Pt (Fm-3m), Zr_Pt at the ISF on the (111) plane
functional: PBEsol on r2SCAN geometries
remark: not checked against measurements
E_seg at the site nearest the fault plane, negative for binding: -0.157 eV

gas-phase dissociative electron attachment e⁻ + InH(NMe3) → InH⁻ + NMe3
functional: B2GP-PLYP-D3(BJ)//ωB97X-D3(BJ)
remark: not checked against measurements
thermochemical onset at 0 K: 0.36 eV

gas-phase ion-pair dissociation e⁻ + BF2Br → BFBr⁺ + F⁻ + e⁻
functional: ωB97M-V//ωB97X-D3(BJ)
remark: not checked against measurements
thermochemical onset at 0 K: 11.47 eV

gaseous HOBr, name: hypobromous acid
functional: ωB97X-D3(BJ)
O–H separation: 0.965 angstrom
O–Br separation: 1.815 angstrom
angle subtended at O by Br and H: 104 °